Computed values

## BaPt3Ga5 (Cmcm)
DFT (r2SCAN) results
intraband plasma frequency: 4.24 eV
square root of the mean-square Fermi velocity: 6.12 ×10⁵ m/s
ρ_0 × λ: 18.4 ×10⁻¹⁶ Ω m²
minimum plasma energy ħω_p: 2.40 eV
largest intraband plasma frequency: 5.76 eV
product of bulk resistivity and mean free path (ρ_0λ) along the optimal axis: 10.8 ×10⁻¹⁶ Ω m²

## Pa2PbF11 (Ibam, no. 72)
DFT (r2SCAN) results
intraband plasma frequency: 0.14 eV
square root of the mean-square Fermi velocity: 0.17 ×10⁵ m/s
ρ_0 × λ: 432 ×10⁻¹⁶ Ω m²
minimum plasma energy ħω_p: 0.06 eV
largest intraband plasma frequency: 0.19 eV
product of bulk resistivity and mean free path (ρ_0λ) along the optimal axis: 258 ×10⁻¹⁶ Ω m²

## Pt8NiMn2 (C2/m, no. 12)
DFT (r2SCAN) results
intraband plasma frequency: 2.71 eV
square root of the mean-square Fermi velocity: 2.27 ×10⁵ m/s
ρ_0 × λ: 18.4 ×10⁻¹⁶ Ω m²
minimum plasma energy ħω_p: 2.45 eV
largest intraband plasma frequency: 2.88 eV
product of bulk resistivity and mean free path (ρ_0λ) along the optimal axis: 15.7 ×10⁻¹⁶ Ω m²

## Bi3Y8Te4Se (R-3m, no. 166)
r²SCAN+rVV10 results
intraband plasma frequency: 3.18 eV
square root of the mean-square Fermi velocity: 5.28 ×10⁵ m/s
ρ_0 × λ: 27.3 ×10⁻¹⁶ Ω m²
minimum plasma energy ħω_p: 3.10 eV
largest intraband plasma frequency: 3.33 eV
product of bulk resistivity and mean free path (ρ_0λ) along the optimal axis: 24.6 ×10⁻¹⁶ Ω m²

## Mo3W4Nb (Pmmm, no. 47)
DFT (r2SCAN) results
intraband plasma frequency: 7.09 eV
square root of the mean-square Fermi velocity: 8.58 ×10⁵ m/s
ρ_0 × λ: 8.91 ×10⁻¹⁶ Ω m²
minimum plasma energy ħω_p: 7.09 eV
largest intraband plasma frequency: 7.10 eV
product of bulk resistivity and mean free path (ρ_0λ) along the optimal axis: 8.85 ×10⁻¹⁶ Ω m²

## ZnRuNiZr (Pmmm, no. 47)
DFT (r2SCAN) results
intraband plasma frequency: 2.97 eV
square root of the mean-square Fermi velocity: 5.19 ×10⁵ m/s
ρ_0 × λ: 30.5 ×10⁻¹⁶ Ω m²
minimum plasma energy ħω_p: 2.77 eV
largest intraband plasma frequency: 3.29 eV
product of bulk resistivity and mean free path (ρ_0λ) along the optimal axis: 23.2 ×10⁻¹⁶ Ω m²

## NiPtSi (Pnma)
DFT (r2SCAN) results
intraband plasma frequency: 5.59 eV
square root of the mean-square Fermi velocity: 5.48 ×10⁵ m/s
ρ_0 × λ: 10.1 ×10⁻¹⁶ Ω m²
minimum plasma energy ħω_p: 4.47 eV
largest intraband plasma frequency: 6.19 eV
product of bulk resistivity and mean free path (ρ_0λ) along the optimal axis: 7.59 ×10⁻¹⁶ Ω m²

## AlZn2Mo (P4/mmm, no. 123)
DFT (r2SCAN) results
intraband plasma frequency: 4.57 eV
square root of the mean-square Fermi velocity: 4.81 ×10⁵ m/s
ρ_0 × λ: 12.9 ×10⁻¹⁶ Ω m²
minimum plasma energy ħω_p: 4.27 eV
largest intraband plasma frequency: 4.72 eV
product of bulk resistivity and mean free path (ρ_0λ) along the optimal axis: 12.5 ×10⁻¹⁶ Ω m²

## Ga12Ni2Mg5 (Cmmm, no. 65)
DFT (r2SCAN) results
intraband plasma frequency: 4.25 eV
square root of the mean-square Fermi velocity: 6.09 ×10⁵ m/s
ρ_0 × λ: 17.6 ×10⁻¹⁶ Ω m²
minimum plasma energy ħω_p: 4.07 eV
largest intraband plasma frequency: 4.53 eV
product of bulk resistivity and mean free path (ρ_0λ) along the optimal axis: 16.1 ×10⁻¹⁶ Ω m²

## Y2Cu4GaSi3 (P-4m2)
DFT (r2SCAN) results
intraband plasma frequency: 4.97 eV
square root of the mean-square Fermi velocity: 7.08 ×10⁵ m/s
ρ_0 × λ: 14.8 ×10⁻¹⁶ Ω m²
minimum plasma energy ħω_p: 4.44 eV
largest intraband plasma frequency: 5.22 eV
product of bulk resistivity and mean free path (ρ_0λ) along the optimal axis: 13.5 ×10⁻¹⁶ Ω m²

## Au6CuBa2Ge (R-3m, no. 166)
DFT (r2SCAN) results
intraband plasma frequency: 4.08 eV
square root of the mean-square Fermi velocity: 5.91 ×10⁵ m/s
ρ_0 × λ: 19.7 ×10⁻¹⁶ Ω m²
minimum plasma energy ħω_p: 3.22 eV
largest intraband plasma frequency: 4.45 eV
product of bulk resistivity and mean free path (ρ_0λ) along the optimal axis: 16.8 ×10⁻¹⁶ Ω m²

## AgCu3Pd2 (P4/mmm, no. 123)
DFT (r2SCAN) results
intraband plasma frequency: 5.90 eV
square root of the mean-square Fermi velocity: 9.03 ×10⁵ m/s
ρ_0 × λ: 13.2 ×10⁻¹⁶ Ω m²

## Ga3MgBa2Ge4 (P-4m2, no. 115)
DFT (r2SCAN) results
intraband plasma frequency: 4.76 eV
square root of the mean-square Fermi velocity: 8.77 ×10⁵ m/s
ρ_0 × λ: 21.2 ×10⁻¹⁶ Ω m²
minimum plasma energy ħω_p: 1.02 eV
largest intraband plasma frequency: 5.79 eV
product of bulk resistivity and mean free path (ρ_0λ) along the optimal axis: 14.6 ×10⁻¹⁶ Ω m²

## La3Ru4Ge4 (I-43m)
DFT (r2SCAN) results
intraband plasma frequency: 2.98 eV
square root of the mean-square Fermi velocity: 2.85 ×10⁵ m/s
ρ_0 × λ: 16.9 ×10⁻¹⁶ Ω m²

## RhRuV (P6_3/mmc, no. 194)
DFT (r2SCAN) results
intraband plasma frequency: 4.03 eV
square root of the mean-square Fermi velocity: 3.63 ×10⁵ m/s
ρ_0 × λ: 13.8 ×10⁻¹⁶ Ω m²
minimum plasma energy ħω_p: 3.67 eV
largest intraband plasma frequency: 4.66 eV
product of bulk resistivity and mean free path (ρ_0λ) along the optimal axis: 11.2 ×10⁻¹⁶ Ω m²

## ZnAuPdMn (I-4m2, no. 119)
DFT (r2SCAN) results
intraband plasma frequency: 5.41 eV
square root of the mean-square Fermi velocity: 7.59 ×10⁵ m/s
ρ_0 × λ: 13.6 ×10⁻¹⁶ Ω m²
minimum plasma energy ħω_p: 5.33 eV
largest intraband plasma frequency: 5.44 eV
product of bulk resistivity and mean free path (ρ_0λ) along the optimal axis: 13.4 ×10⁻¹⁶ Ω m²